DFT results

Q: What does DFT (r2SCAN) give for the (11-20) facet of wurtzite MgTe (slab thickness = 9.2 Å)?
A: The ionisation energy is 6.20 eV.

Q: What does r²SCAN+D3(BJ) give for a two-dimensional crystal of WS3 (P4/ncc) (1L)?
A: The energy of cleavage is 0.35 J/m^2.

Q: What does PET-OMAD-S+D3(BJ) (machine-learned potential) give for SiGe3S4Se4 (P1)?
A: The average volume per atom is 22.6 A^3/atom.

Q: What does rev-vdW-DF2 give for a sheet of Sn2AsBr (Pmn21) (2 layers)?
A: The electron affinity is 4.89 eV.

Q: What does DFT (PBE) give for the (0001) surface of corundum-type In2O3 (R-3c) (14.5 Å film)?
A: The ionisation energy is 6.33 eV.
In the lab, In2O3 (Ia-3) shows an ionisation energy of 8.15 eV.

Task: estimate the DFT (PBEsol) result for the (110) facet of AlInSc3N5 (I4mm) (slab thickness = 4.5 Å).
Answer: mean nearest-neighbour distance 2.084 angstrom, distance between the top and bottom atomic planes of the slab 2.355 angstrom and separation of the closest pair of atoms 1.943 angstrom

Q: What does DFT (PBEsol) give for the (11-20) facet of L11 CuNi (slab thickness = 4.9 Å) (remark: doubtful)?
A: The net magnetic moment μ is 0.19 μB per atom.

Q: What does DFT (r2SCAN) give for a neutral Ti vacancy defect (Vac_Ti) (site 2 of 4) in Ti3CN2 (C2/m) (vs. pure elements, 36 atoms/cell)?
A: The E_f is 4.72 eV.

Q: What does PET-OMat-S (machine-learned potential) give for a neutral Pb vacancy defect (Vac_Pb) (site 2 of 2) in SnPb4S5 (Immm) (vs. pure elements, 30 atoms/cell)?
A: The E_f is 1.48 eV.

Q: What does DFT (r2SCAN) give for a neutral O vacancy defect (Vac_O) (3-fold site) in monoclinic Ag2CO3 (vs. pure elements, 36 atoms/cell) (remark: doubtful: it includes the strain energy of another functional's geometry)?
A: The E_f is 3.84 eV.

Q: What does MACE-MPA-0 (machine-learned potential) give for a neutral Mo vacancy in NbMo (Cmmm) (under -1.5% of biaxial strain in the (100) plane, 32-atom cell, Nb-rich)?
A: The E_f is 2.85 eV.

Q: What does RPBE give for the (100) facet of MgKAs (P4/nmm) (slab thickness = 11.4 Å)?
A: The electron affinity is 2.27 eV.

Task: estimate the EAM (force field) result for Pt2AuAg (C2/m) (remark: without LO-TO splitting).
Answer: highest phonon wavenumber at q = 0 (without LO–TO splitting) 189 1/cm

Task: estimate the DFT (PBEsol) result for a neutral Ge vacancy in HfZn2Ge (P4/mmm) (32-atom cell).
Answer: average displacement of first-nearest-neighbor atoms away from the defect site -0.069 angstrom and largest displacement magnitude among host-lattice atoms 0.135 angstrom

Q: What does DFT (PBEsol) give for Pb substituting for In (site 2 of 2) in In2GaAl2As5 (Cm) (1 in 6) (remark: doubtful)?
A: The total spin magnetic moment of the cell is 0.263 μB and the largest on-site spin moment is 0.028 μB.

Q: What does PET-OMat-S (machine-learned potential) give for ordered Sn0.5Ge0.5 (R-3m)?
A: The average volume per atom is 30.4 A^3/atom.